Computed values

As1 Ge2 In1 (100) [Pmn21]
functional: r2SCAN+rVV10
surface energy: 0.9 J/m²

Cu2Al2TeSe3 [C2]
functional: HSE06
electronic permittivity: 6.63
lowest optical vibration at Γ: 61 cm⁻¹
highest vibration at Γ, with the longitudinal shift: 381 cm⁻¹

Li3MgSi4 [C2]
functional: r2SCAN
volume: 16 Å³ per atom

Ti4Rh3 [R-3]
functional: r2SCAN
root-mean-square Fermi velocity: 2.33 10⁵ m/s
plasma frequency along a: 2.61 eV
plasma frequency along b: 2.61 eV
plasma frequency along c: 3.36 eV

LiInSb2 [P-421m]
functional: r2SCAN
net magnetic moment: 0.0 μB per atom

Dy1 O19 Ta7 [P-6c2]
functional: r2SCAN
bulk modulus: 203 GPa

Al1 Cs1 Sb4 (001) [Pnma]
functional: r2SCAN+rVV10
remark: may be polar
surface energy: 0.5 J/m²

Cs1 Mn1 S3 Y1 [Cmcm]
functional: r2SCAN+rVV10
net magnetic moment: 0.0 μB per atom

Cd1 F2 H4 Sr2 [I4/mmm]
functional: HSE06
computed least direct gap: 3.99 eV

KBiSe2 [R-3m]
functional: r2SCAN+rVV10
density: 5.62 g/cm³
energy above competing phases: -66 meV/atom
cohesive energy: 3.15 eV/atom

Ge1 O6 Zn4 [I-42d], temperature: 300, bands: hse06, carriers: electrons, doping: 19
functional: perturbation theory (r2SCAN)
electronic permittivity, as AMSET was given it: 3.7

Ga3 Li1 Mg6 [P63mc]
functional: r2SCAN
bulk modulus: 45 GPa

Sn1 Te3 Zr1 [R-3]
functional: phonons at Γ and the response to a field (r2SCAN+rVV10)
static permittivity, as AMSET was given it: 58.5
polar phonon's effective energy: 19 meV

O6 Pb1 Sn1 Te1 [Pna21], temperature: 300
functional: Boltzmann equation in PET-MAD, on a structure that the potential relaxed and DFT didn't
mean lattice thermal conductivity at 300 K by the Boltzmann equation in a learned potential: 3.46 W/(m K)
mean lattice thermal conductivity with one isotope of each element at 300 K by the Boltzmann equation in a learned potential: 3.48 W/(m K)
mean width of the phonons, as a share of their frequency, at 300 K by the Boltzmann equation in a learned potential: 1.69 %
share of the lattice thermal conductivity that is tunnelling between modes at 300 K by the Boltzmann equation in a learned potential: 9.72 %
share of the heat-carrying phonons' scattering that is by four-phonon collisions at 300 K by the Boltzmann equation in a learned potential: 5.2 %
free path beyond which half of the heat is carried at 300 K by the Boltzmann equation in a learned potential: 35.5 nm

Cu1 Li1 Sb1 [F-43m]
functional: PBEsol
volume: 18 Å³ per atom

D03 Mn3Si
functional: r2SCAN
density: 7.12 g/cm³
energy above competing phases: 80 meV/atom
cohesive energy: 3.79 eV/atom
states at Fermi level: 0.52 per eV per atom
experimental value: density = 6.6 g/cm³ (cubic, theoretical density)